Calculated properties

compound; system; method; remark; result
one molybdenum atom on an unsupported, defect-free monolayer of 1H-MoTe2; -; RPBE on r²SCAN+rVV10 geometries; "not checked against measurements; a trap on the path costs more to leave; assumes that the spin changes freely"; barrier to cross the sheet from its landing position 0.95 eV
amorphous Si3N4 film surface with NH2 and NH site densities of 4.3 and 4.3 nm⁻², respectively; "reaction [C2H3O2]* + RuCp2 → C5H5* + [C2H3O2]Ru(C5H5) (RuCp2 = bis(cyclopentadienyl)ruthenium) at a full inhibitor layer of acetic acid (bound by AcOH + NH2* → C2H3O2* + NH3; 4.3 per nm²), less one molecule per cell,, 1.16 nm² cell, gas at 10 Pa"; transition-state theory on rev-vdW-DF2//r²SCAN+rVV10; "not checked against measurements; from a constrained structure, not a true saddle; its edge-sharing tetrahedra may be unusually reactive; one patch of a glass that a learned potential made; the slab has a lower form; with estimated vibrations"; decadic logarithm of the rate coefficient in s⁻¹ for reaction out of the adsorbed state at 250 °C -33.0